| Formula | Symmetry | System | Functional | Remark | E_surf [J/m²] |
|---|---|---|---|---|---|
| Sr5Mg | R32 | (10-10) surface, 6.0 Å film | r²SCAN | doubtful: it includes the strain energy of another functional's geometry | 0.3 |
| orthorhombic ZrAuAl2(100) surface | Cmcm, No. 63 | 10.2 Å thick layer | PET-OMat-S (machine-learned potential) | - | 1.5 |
| tetragonal V4CrMn3(110) surface | P4/mmm, No. 123 | 4.0 Å thick layer | r²SCAN | - | 3.3 |
| rhombohedral Sc2AsSe(11-20) surface | R-3m, No. 166 | 9.5 Å thick layer | r²SCAN | - | 1.2 |
| tetragonal Ta2Nb2Ru(110) surface | I4/mmm, No. 139 | 6.8 Å thick layer | vdW-DF3-opt1 | doubtful: it includes the strain energy of another functional's geometry | 2.7 |
| Pd6InBi2 | P-62m | (10-10) surface, 6.5 Å film | PBEsol | - | 1.1 |
| tetragonal Ca2CuO2Cl2(100) surface | I4/mmm, No. 139 | 7.6 Å thick layer | HSE06 | doubtful: it includes the strain energy of another functional's geometry | 0.7 |
| hexagonal In3AlO6(11-20) surface | P-6m2, No. 187 | 3.4 Å thick layer | r2SCAN+rVV10 | - | 1.1 |
| HfZrBi | I4mm | (110) surface, 10.6 Å film | HSE06 | doubtful: it includes the strain energy of another functional's geometry | 1.3 |
| MgMnAu2 | P4/mmm | (110) surface, 11.3 Å film | BLYP | doubtful: it includes the strain energy of another functional's geometry | 0.8 |
| orthorhombic AgGaS2(100) surface | Pmn21, No. 31 | 7.8 Å thick layer | r2SCAN+rVV10 | doubtful: it includes the strain energy of another functional's geometry | 0.4 |
| ZrIr4Sn6 | I-42m | (001) surface, 4.8 Å film | PBEsol | - | 1.3 |
| antifluorite Mg2Si(311) surface | - | 5.7 Å thick layer | rSCAN | doubtful: it includes the strain energy of another functional's geometry | 1.3 |
| rhombohedral Ti4C3Bi(11-20) surface | R-3m, No. 166 | 4.7 Å thick layer | mBEEF | doubtful: it includes the strain energy of another functional's geometry | 2.4 |
| hexagonal ZrTiSn(10-10) surface | P-62m, No. 189 | 19.3 Å thick layer | LDA | doubtful: it includes the strain energy of another functional's geometry | 2.2 |
| Rh3Zn2Al | Cmmm | (010) surface, 6.3 Å film | HSE06 | doubtful: it includes the strain energy of another functional's geometry | 2.1 |